Computed values

## gas-phase dissociative ionization e⁻ + GaMe2(CH2tBu) → GaMe2 + CH2tBu⁺ (rearranged) + 2 e⁻
B2GP-PLYP-D3(BJ)//ωB97X-D3(BJ) results
remark: not checked against measurements
thermochemical threshold energy at 0 K: 9.56 eV

## gas-phase DEA reaction HOI + e⁻ → OH⁻ + I
CCSD(T)//ωB97X-D3(BJ) results
remark: not checked against measurements
thermochemical threshold energy at 0 K: 0.23 eV

## ionizing electron collision that splits a free MnF molecule to give F + Mn⁺ + 2e
r2SCAN-D4//ωB97X-D3(BJ) results
remark: not checked against measurements
thermochemical threshold energy at 0 K: 12.13 eV

## the gas-phase dissociative ionization e⁻ + BI → B⁺ + I + 2 e⁻
B2GP-PLYP-D3(BJ)//ωB97X-D3(BJ) results
remark: not checked against measurements
thermochemical threshold energy at 0 K: 11.77 eV